compound & system & method & remark & result \\
\hline
amorphous InGaZnO4 & Ga atom (bonded to 5 O; to 6 O without the defect; 2.45 Å from the defect) at an O vacancy holding one H (charge -1; as H on metal; the missing O was bonded to 1 In, 2 Ga and 1 Zn; nearest metals Zn at 1.8 Å, Ga at 2.2 Å, Ga at 2.4 Å, In at 2.5 Å and Ga at 2.9 Å) & HSE06 on r2SCAN geometries & such values missed their lab check; a learned potential made the glass; it may ionize in a larger cell; metals trap two of the electrons, and in HSE06 such forms are almost never as stable as charge +1; includes a lasting rearrangement of the glass & quadrupole coupling C_Q of ⁷¹Ga 28.6 MHz \\
4-atom Ta cluster supported on α-cristobalite SiO$_{2}$(101) with a single-silanol density of 4.9 nm⁻² & not reacted with the substrate & HSE06+D3(BJ)//r2SCAN+rVV10 & the same calculation in r2SCAN+rVV10 missed its lab check; may include a change of the surface itself; rests on an intact structure that is metastable against reacting with the surface & energy of the heaped or upright form less the flat-lying form -0.61 eV \\